K$_2$SnH$_5$F in #107
functional: SCAN
harmonic average of the effective mass of holes over crystal directions: 0.886 m_0